Simulation summary

Compound	Space group	System	Functional	Remark	Result
amorphous InZnO_x (In/Zn = 5/1)	-	In atom (with a share of the trapped electrons; neighbours O at 2.06, 2.15, 2.18 and 2.27 Å; nearest metal In at 2.82 Å; 2.25 Å from the defect) at an O vacancy holding one H (charge -1; as H on metal; the missing O was bonded to 3 In; nearest metals In at 1.7 Å, In at 2.0 Å, In at 2.3 Å, In at 2.9 Å and Zn at 3.4 Å)	LAK ΔSCF on r2SCAN geometries	not checked against measurements; a learned potential made the glass; the structure isn't a minimum in HSE06; it may ionize in a larger cell; metals trap two of the electrons, and in HSE06 such forms are almost never as stable as charge +1; without the cell's charged background, about 0.2 eV higher per unit of positive charge	In 3d binding energy relative to the average for indium in the defect-free film -0.48 eV
amorphous 3:1:1 indium-gallium-zinc oxide	-	In atom (neighbours O at 2.11, 2.13, 2.14, 2.20, 2.22 and 2.41 Å; nearest metal Ga at 2.96 Å), no defects, quench #6	LAK ΔSCF on r2SCAN geometries	not checked against measurements; a learned potential made the glass	In 3d binding energy relative to the average for indium in the defect-free film -0.01 eV
amorphous 2:1:3 indium-gallium-zinc oxide	-	nearest metal to an H on metal at an O vacancy holding one H (charge +1)	HSE06 ΔSCF on r2SCAN geometries	not checked against measurements; a learned potential made the glass; without the cell's charged background, about 0.2 eV higher per unit of positive charge; some sites include a lasting rearrangement of the glass	In 3d BE shift vs. the defect-free film's In mean (average of 7 In sites) 0.19 eV; minimum In 3d core-level binding-energy shift over 7 In sites (relative to the In mean in the defect-free film) -0.25 eV; In 3d core-level binding energy shift relative to the In average in the defect-free film (maximum over 7 sites where the atom is In) 0.58 eV; In 3d core-level shift (CLS) from the mean In 3d binding energy of the defect-free film, averaged over the 4 sites with 4 O and 1 H nearest neighbours 0.30 eV; In 3d core-level shift (CLS) from the mean In 3d binding energy of the defect-free film, averaged over the 3 sites with 5 O and 1 H nearest neighbours 0.05 eV; Zn 2p BE shift vs. the defect-free film's Zn mean (average of 10 Zn sites) 0.32 eV
amorphous In-Ga-Zn oxide (In:Ga:Zn = 5:1:6)	-	In atom (with a share of the trapped electrons; neighbours O at 2.17, 2.17, 2.18 and 2.48 Å; nearest metal Zn at 2.59 Å; 2.36 Å from the defect) at an O vacancy holding one H (charge -1; as H on metal; the missing O was bonded to 2 In and 2 Zn; nearest metals Zn at 2.0 Å, In at 2.0 Å, Zn at 2.2 Å, In at 2.4 Å and Zn at 3.1 Å)	r2SCAN ΔSCF	not checked against measurements; a learned potential made the glass; it may ionize in a larger cell; metals trap two of the electrons, and in HSE06 such forms are almost never as stable as charge +1; without the cell's charged background, about 0.2 eV higher per unit of positive charge	In 3d binding energy relative to the average for indium in the defect-free film -0.59 eV
amorphous InZnO_x (In/Zn = 2/1)	-	In atom (neighbours O at 2.05, 2.07, 2.09, 2.18 and 2.24 Å; nearest metal Zn at 2.90 Å; 2.28 Å from the defect) at an O vacancy (charge +2; the missing O was bonded to 4 In; nearest metals In at 2.1 Å, In at 2.3 Å, In at 2.5 Å, In at 2.6 Å and In at 3.3 Å)	LAK ΔSCF on r2SCAN geometries	not checked against measurements; a learned potential made the glass; without the cell's charged background, about 0.2 eV higher per unit of positive charge	In 3d binding energy relative to the average for indium in the defect-free film -0.11 eV
a-Al2O3 on a-In3GaZn2O8	-	In atom (bonded to 4 O at 2.14 to 2.44 Å and 1 Ga at 2.71 Å; 1.9 Å from the defect's centre; 0.3 Å into the amorphous In3GaZn2O8 from the interface) at an O vacancy (charge 0; 1.1 Å into the amorphous In3GaZn2O8 from the interface) in a stack	HSE06 ΔSCF	atoms' shifts narrowly missed their lab check; one small model of the interface; includes a wider rearrangement of the stack; atoms move off their sites	In 3d core-level shift relative to the same atom in the defect-free structure -0.41 eV
amorphous InGaO_x (In/Ga = 2/1)	-	In atom (neighbours O at 2.13, 2.16, 2.19, 2.22, 2.25 and 2.37 Å; nearest metal In at 3.26 Å; 2.53 Å from the defect) at interstitial H (charge +1; as a hydroxyl; nearest metals In at 2.5 Å, In at 2.7 Å, In at 2.7 Å, In at 2.8 Å and In at 2.9 Å)	LAK ΔSCF on r2SCAN geometries	not checked against measurements; a learned potential made the glass; without the cell's charged background, about 0.2 eV higher per unit of positive charge	In 3d binding energy relative to the average for indium in the defect-free film 0.53 eV
In2O3 in the amorphous state	-	In atom (with a share of the trapped electrons; neighbours O at 2.22, 2.23, 2.23 and 2.33 Å; nearest metal In at 3.33 Å; 3.0 Å from the defect) at interstitial H (charge -1; as a hydroxyl; nearest metals In at 2.5 Å, In at 2.6 Å, In at 2.8 Å, In at 2.9 Å and In at 3.0 Å)	r2SCAN ΔSCF	not checked against measurements; a learned potential made the glass; it may ionize in a larger cell; metals trap two of the electrons, and in HSE06 such forms are almost never as stable as charge +1; includes a lasting rearrangement of the glass; without the cell's charged background, about 0.2 eV higher per unit of positive charge	In 3d binding energy relative to the average for indium in the defect-free film -0.48 eV
amorphous InZnO_x (In/Zn = 1/2)	-	In atom (with a share of the trapped electrons; neighbours O at 2.11, 2.15, 2.26 and 2.31 Å; nearest metal In at 2.86 Å; 4.88 Å from the defect) at interstitial H (charge -1; as a hydroxyl; nearest metals Zn at 2.2 Å, Zn at 2.2 Å, Zn at 2.6 Å, In at 2.7 Å and In at 2.9 Å)	LAK ΔSCF on r2SCAN geometries	not checked against measurements; a learned potential made the glass; it may ionize in a larger cell; metals trap two of the electrons, and in HSE06 such forms are almost never as stable as charge +1; without the cell's charged background, about 0.2 eV higher per unit of positive charge	In 3d binding energy relative to the average for indium in the defect-free film -0.65 eV
CuAu-type GaInAs2	-	V_As–S_As pair, In and Ga in alternate (001) planes (the real alloy is mostly random), charge 0, atom: In with 1 Ga at 2.71 Å, 2 As at 2.79 to 2.80 Å and 1 In at 2.92 Å, part of the defect	r2SCAN ΔSCF	such values missed their lab check, which had only other elements; one k-point can split like atoms by about 0.3 eV	In 3d XPS chemical shift relative to the defect-free host -0.22 eV; In 3d BE shift due to initial-state effects, relative to the perfect lattice -0.03 eV; final-state contribution to the In 3d core-level shift relative to the perfect crystal -0.19 eV
wurtzite ZnO	P63mc	Ag on Zn's site next to In on Zn's site, charge 0, atom: In with 4 O at 2.03 to 2.07 Å, part of the defect	HSE06 ΔSCF on r2SCAN geometries	such values missed their lab check, which had only other elements	In 3d core-level shift with respect to In_Zn in the +1 charge state -0.53 eV
amorphous 1:2:1 indium-gallium-zinc oxide	-	In atom (with a share of the trapped electrons; neighbours O at 2.04, 2.17 and 2.20 Å; nearest metal Ga at 2.85 Å; 1.79 Å from the defect) at an O vacancy (charge 0; the missing O was bonded to 1 In, 1 Ga and 1 Zn; nearest metals Ga at 1.7 Å, In at 1.8 Å, Zn at 1.9 Å, Ga at 3.7 Å and In at 4.0 Å)	LAK ΔSCF on r2SCAN geometries	not checked against measurements; a learned potential made the glass	In 3d binding energy relative to the average for indium in the defect-free film -0.19 eV
amorphous 2:1:2 indium-gallium-zinc oxide	-	nearest metal to an H on metal at an O vacancy holding two H (charge 0)	HSE06 ΔSCF on r2SCAN geometries	not checked against measurements; a learned potential made the glass; some sites include a lasting rearrangement of the glass	In 3d BE shift vs. the defect-free film's In mean (average of 7 In sites) -0.10 eV; minimum In 3d core-level binding-energy shift over 7 In sites (relative to the In mean in the defect-free film) -0.41 eV; In 3d core-level binding energy shift relative to the In average in the defect-free film (maximum over 7 sites where the atom is In) 0.14 eV; In 3d binding energy shift scatter (1σ, 7 sites where the selected atom is In) 0.17 eV
amorphous In-Ga-Zn oxide (In:Ga:Zn = 4:1:1)	-	In atom (neighbours O at 2.12, 2.15, 2.18, 2.21 and 2.22 Å; H at 1.80 Å; nearest metal In at 3.00 Å; 1.8 Å from the defect) at an O vacancy with one H 4.0 Å away (charge -1; as H on metal; the missing O was bonded to 4 In; the metals nearest to the vacant site are In at 1.7 Å, In at 1.9 Å, In at 2.0 Å, Zn at 3.7 Å and Ga at 3.8 Å)	LAK ΔSCF on r2SCAN geometries	not checked against measurements; a learned potential made the glass; metals trap two of the electrons, and in HSE06 such forms are almost never as stable as charge +1; without the cell's charged background, about 0.2 eV higher per unit of positive charge	In 3d binding energy relative to the average for indium in the defect-free film -0.20 eV
amorphous In-Ga-Zn oxide (In:Ga:Zn = 3:2:1)	-	In atom (with a share of the trapped electrons; neighbours O at 2.13, 2.14, 2.35, 2.37 and 2.48 Å; nearest metal In at 2.98 Å; 5.54 Å from the defect) at interstitial H (charge -1; as a hydroxyl; nearest metals Ga at 2.5 Å, Ga at 2.6 Å, Ga at 2.6 Å, In at 2.8 Å and In at 2.8 Å)	r2SCAN ΔSCF	not checked against measurements; a learned potential made the glass; it may ionize in a larger cell; metals trap two of the electrons, and in HSE06 such forms are almost never as stable as charge +1; includes a lasting rearrangement of the glass; without the cell's charged background, about 0.2 eV higher per unit of positive charge	In 3d binding energy relative to the average for indium in the defect-free film -0.46 eV
amorphous 3:1:2 indium-gallium-zinc oxide	-	In atom (neighbours O at 2.04, 2.08, 2.18, 2.22 and 2.28 Å; nearest metal Zn at 3.14 Å; 2.27 Å from the defect) at an O vacancy (charge +2; the missing O was bonded to 4 In; nearest metals In at 2.3 Å, In at 2.4 Å, In at 2.5 Å, In at 2.6 Å and Ga at 3.5 Å)	r2SCAN ΔSCF	not checked against measurements; a learned potential made the glass; without the cell's charged background, about 0.2 eV higher per unit of positive charge	In 3d binding energy relative to the average for indium in the defect-free film 0.57 eV